## hydroxylated α-cristobalite SiO₂(101) with 4.9 single silanols per nm², reaction O-SbI2* + H2O → O-SbI(OH)* + HI (co-reactant's ligand exchange; following O-H* + SbI3 → O-SbI2* + HI; the grafted Sb is bonded to one O of the surface), periodic surface cell, 1.63 nm²
ωB97M-V//r2SCAN+rVV10 results
remark: r2SCAN+rVV10 missed its lab check on barriers; a lower path may exist
activation energy from the adsorbed state: 1.27 eV
apparent barrier referenced to separated reactants: 0.60 eV
backward barrier from the adsorbed products: 0.24 eV
E_a,overall incl. desorption (largest energy increase from any state to a later one): 1.29 eV

## clean InAs(001) with the β2(2×4) reconstruction, reaction H2O(g) → OH* + H* (dissociative adsorption) at the two atoms of one dimer (bare As and bare As), dimer in the top layer, surface cell of 2.96 nm²
rev-vdW-DF2//r2SCAN+rVV10 results
remark: r2SCAN+rVV10 missed its lab check on barriers; a higher saddle may lie on the way; the adsorbed state is at another site
activation energy from the adsorbed state: 2.33 eV

## amorphous H₁₂Si₁₀₈ (a-Si:H, 10 at.% H), reaction Si-Si + HCl → Si-Cl + H-Si of one molecule with one Si-Si bond, local geometry of one bond chosen for a low-lying saddle point: length 2.33 Å, target Si attached to 4 Si, departing Si attached to 4 Si at 89°, 111° and 134° relative to the bond
rev-vdW-DF2 on r2SCAN+rVV10 geometries results
remark: barely checked against measurements; a learned potential made the glass; other bonds change too; probably about 0.2 eV too low, to judge by coupled cluster on molecules
transition-state energy above the molecule's lowest state beside the bond: 0.51 eV

## amorphous Si₂N₂O terminated with 1.7 NH₂, 3.4 OH and 3.4 NH groups per nm², etch step (*NH)2(*O)SiF + HF(g) + H2O(g) → (*NH)(*O)SiF2 + *NH2 + H2O(g) (HF breaking the Si-N back bond, with H2O as the proton's relay), starting coordination of the Si site: 1 F at 1.59 Å + 1 O at 1.64 Å + 2 N at 1.69, 1.71 Å, scissile bond 1.71 Å, A_cell = 1.18 nm²
r2SCAN+rVV10 results
remark: this method missed its lab check on barriers; a higher saddle may lie on the way; a proton is already shared or passed in the adsorbed state; its edge-sharing tetrahedra may be unusually reactive; one patch of a glass that a learned potential made; one site of one small amorphous model; the surface is metastable, as it has a lower form
activation energy from the adsorbed state: 1.21 eV

## dimer-reconstructed Ge(100)-(2×1) surface with each dimer atom capped by one I, etch step (*Ge)2(*GeI)GeI + H2O(g) → (*Ge)2GeI(OH) + *GeHI (H2O breaking the Ge-Ge dimer bond), 1.28 nm^2 surface supercell
r2SCAN+rVV10 results
remark: this method missed its lab check on barriers
activation energy from the adsorbed state: 2.09 eV
energy of the TS referenced to the separated reactants: 1.88 eV
reverse activation barrier, E_a,rev: 0.79 eV

## otherwise clean Si(001)-(2×1) surface, reaction Ge2H5* → GeH2* + GeH3* (decomposition of an adsorbed fragment; the group's GeH3 moves to a surface Si atom that is bonded to its site, and its Ge atom bonds to a surface Si atom that is bonded to its site) at neighbouring atoms of two dimers in one row (Si-Ge2H5 and Si-H), periodic surface cell, 2.36 nm²
RPBE//r2SCAN+rVV10 results
remark: r2SCAN+rVV10 missed its lab check on barriers; a state with two lone dangling bonds may have a lower, spin-polarized form; other bonds change too; the reference surface relaxed to a lower form
activation energy: 0.58 eV

## (0001) surface of β-Si₃N₄ covered with NH₂ (6.0 nm⁻²) and NH (6.0 nm⁻²), reaction N-Ti(NMe2)3* + N2H4 → N-Ti(NMe2)2(NHNH2)* + HNMe2 (co-reactant's ligand exchange; following N-H* + Ti(NMe2)4 → N-Ti(NMe2)3* + HNMe2; the grafted Ti is bonded to one NH of the surface), slab area 1.50 nm² per cell
RPBE//r2SCAN+rVV10 results
remark: r2SCAN+rVV10 missed its lab check on barriers
activation energy from the adsorbed state: 0.76 eV
E(TS) − E(separated reactants): 1.04 eV
backward activation energy from the adsorbed product complex: 0.24 eV
overall ΔE‡ including the desorption step (greatest rise from any state to any that follows it): 1.04 eV

## Mo(110) whose terrace holds 5.4 Cl atoms per nm², etch step *MoCl3 + *Cl → MoCl4(g) (the Mo is an adatom, and takes Cl from the terrace), 1.12 nm^2 surface supercell
RPBE//r2SCAN+rVV10 results
remark: not checked against measurements; a structure isn't fully relaxed; its electronic state is in doubt
activation energy: 0.26 eV

## glassy InGaZnO₄, reaction In-O + NH3 → In-NH2 + H-O of one molecule with one In-O bond, at one 2.27 Å bond picked for a low product, with the attacked In bonded to 5 O, and the leaving O to 1 Ga, 2 Zn and 1 In at angles of 90°, 95° and 118° to the bond
r2SCAN+rVV10 results
remark: barely checked against measurements; a learned potential made the glass; other bonds change too; probably about 0.2 eV too low, to judge by coupled cluster on molecules; the search is unsure in glasses with a metal; includes the molecule's move from another atom, where it may react more easily; the attacked bond doesn't fully break
transition-state energy above the molecule's lowest state beside the bond: 1.95 eV

## unpassivated GaN(101̄0) surface, reaction MeOH → OMe* + H* (dissociative adsorption), periodic surface cell, 0.99 nm²
r2SCAN+rVV10 results
remark: this method missed its lab check on barriers; no saddle was found; the barrier from the intact adsorbed state is unknown
activation energy from the start of the reaction path: 0.00 eV

## hydroxylated w-ZnO(101̄0) (3.0 terminal OH, 3.0 bridging OH and 3.0 H₂O per nm²), reaction O-H* + WF6 → O-WF5* + HF (first ligand exchange), periodic surface cell, 1.34 nm²
rev-vdW-DF2//r2SCAN+rVV10 results
remark: r2SCAN+rVV10 missed its lab check on barriers; other bonds change too
activation energy from the adsorbed state: 0.98 eV
apparent barrier referenced to separated reactants: -0.38 eV
backward barrier from the adsorbed products: 0.63 eV
E_a,overall incl. desorption (largest energy increase from any state to a later one): 0.98 eV

## AlAs(110), otherwise clean, reaction SiH3* → SiH2* + H* (decomposition of an adsorbed fragment; the group's H moves to a surface Al atom that is two bonds from its site, and its Si atom bonds to a surface As atom that is three or more bonds from its site) at two bonded surface atoms (Al-SiH3 and As-H), slab area 1.36 nm² per cell
RPBE//r2SCAN+rVV10 results
remark: r2SCAN+rVV10 missed its lab check on barriers
activation energy: 0.94 eV
activation energy of the backward reaction: 0.73 eV

## hydroxylated α-Al₂O₃(0001) with 15.3 bridging OH/nm², reaction O-H* + (O)2TiCl2* → (O)3TiCl* + HCl (later ligand exchange; following O-H* + TiCl4 → O-TiCl3* + HCl and then O-H* + O-TiCl3* → (O)2TiCl2* + HCl; the grafted Ti is bonded to two O and one OH of the surface), periodic surface cell, 1.37 nm²
RPBE//r2SCAN+rVV10 results
remark: r2SCAN+rVV10 missed its lab check on barriers; a higher saddle may lie on the way; a lower path may exist; the products lie above the transition state; the saddle covers only part of the step
activation energy: 0.39 eV
E_a,overall incl. desorption (largest energy increase from any state to a later one): 0.46 eV

## clean InP(001)-2×4 with mixed dimers, reaction NH3(g) → NH2* + H* (dissociative adsorption; NH2 goes to the In atom and H to the P atom) at the two atoms of one dimer (bare In and bare P), 2.77 nm² cell
RPBE//r2SCAN+rVV10 results
remark: r2SCAN+rVV10 missed its lab check on barriers
activation energy from the adsorbed state: 1.33 eV
E(TS) − E(separated reactants): 0.93 eV
activation energy of the backward reaction: 0.72 eV

## bare AlN(10-10), reaction H2 → H* + H* (dissociative adsorption), 0.93 nm² cell
rev-vdW-DF2//r2SCAN+rVV10 results
remark: r2SCAN+rVV10 missed its lab check on barriers
activation energy from the adsorbed state: 0.02 eV
apparent barrier referenced to separated reactants: -0.20 eV
barrier for the reverse reaction: 1.05 eV

## 4H-SiC(0001) fully OH-covered, one OH per top Si atom, reaction O-H* + AlMe3 → O-AlMe2* + CH4 (first ligand exchange), slab area 0.98 nm² per cell
HSE06-D3(BJ)//r2SCAN+rVV10 results
remark: r2SCAN+rVV10 missed its lab check on barriers; a lower path may exist; on the hexagonally stacked one of this polytype's two terraces
activation energy from the adsorbed state: 0.55 eV
E(TS) − E(separated reactants): -0.26 eV
backward activation energy from the adsorbed product complex: 2.28 eV
overall ΔE‡ including the desorption step (greatest rise from any state to any that follows it): 0.55 eV

## SrF₂ (111), ligand transfer F* + Hacac → acac* + HF, which hands acac to a top Sr atom (originally bonded to 7 F), 1.29 nm^2 surface supercell
RPBE//r2SCAN+rVV10 results
remark: r2SCAN+rVV10 missed its lab check on barriers; a lower path may exist; the saddle may be that of another motion
activation energy from the adsorbed state: 0.97 eV
energy of the TS referenced to the separated reactants: 1.08 eV
backward barrier from the adsorbed product state: 0.09 eV
E_a,overall (largest rise from any state to a later one, incl. desorption): 1.18 eV

## hydroxylated m-ZrO₂(1̄11) with 4.5 bridging OH per nm², reaction O-H* + (O)2Zr(NEtMe)2* → (O)3Zr(NEtMe)* + HNEtMe (later ligand exchange; following O-H* + Zr(NEtMe)4 → O-Zr(NEtMe)3* + HNEtMe and then O-H* + O-Zr(NEtMe)3* → (O)2Zr(NEtMe)2* + HNEtMe; the grafted Zr is bonded to four O of the surface), slab area 1.33 nm² per cell
rev-vdW-DF2//r2SCAN+rVV10 results
remark: r2SCAN+rVV10 missed its lab check on barriers; may be largely strain
reaction barrier measured from an intermediate: 0.63 eV
backward activation energy from the adsorbed product complex: 0.47 eV

## clean NiO(100) slab, ligand transfer O* + CCl4 → O-CCl3* + Cl*, which hands Cl to a top Ni atom (originally bonded to 5 O), 1.38 nm^2 surface supercell
HSE06-D3(BJ)//r2SCAN+rVV10 results
remark: not checked against measurements; a spin crossing wasn't calculated; its electronic state is in doubt; other bonds change too
activation energy from the adsorbed state: 2.42 eV
energy of the TS referenced to the separated reactants: 1.68 eV
reverse activation barrier, E_a,rev: 2.01 eV
E_a,overall (largest rise from any state to a later one): 2.42 eV